Calculated properties

[r²SCAN+rVV10] lone V ad-atom on Cu(110) (remark: this method missed its lab check on barriers; the adatom is metastable, as it's lower once it enters or rearranges the surface): hopping diffusion barrier in the easiest direction = 0.160 eV, hopping diffusion barrier in the second easiest direction = 1.335 eV, barrier for exchange with a surface atom = 0.240 eV